Simulation summary

Within r²SCAN+rVV10, a shorted metal-ferroelectric-metal structure of Pca2_1 HfO2(001) with Mo(110) as top and bottom electrodes (8 cation planes thick, bcc Mo strained to fit the film, abrupt single-domain model, polarization counted from cubic fluorite, polarized from bottom to top, with one O moved from the film's outermost layer into the electrode at the bottom interface, one per 79 Å², neutral cell, planes counted from the interface that the polarization points away from) (remark: not checked against measurements) is found to have an average cation Bader charge in cation layer 1 of 2.40 e, an average cation Bader charge in cation layer 2 of 2.65 e, an average cation Bader charge in cation layer 3 of 2.65 e, an average cation Bader charge in cation layer 4 of 2.66 e, an average cation Bader charge in cation layer 5 of 2.66 e and an average cation Bader charge in cation layer 6 of 2.66 e.